We ran PBEsol on a (010) slab of Hg₃STe₂ (space group No. 36) (3.8 Å film) and found that its surface energy is 0.14 J/m².
When a (110) slab of InLaMgSr (space group No. 99) (11.1 Å film) is calculated with r2SCAN+SOC (remark: doubtful: it includes the strain energy of another functional's geometry), the surface energy is 0.65 J/m².
We ran PBEsol on the (100) surface of MgPtPd4 (space group Cmmm) (3.9 Å film) and found that its surface energy is 1.85 J/m².
We ran r²SCAN on a (100) slab of Tl₂FrCl₃ (space group No. 139) (7.0 Å film) and found that its surface energy is 0.20 J/m².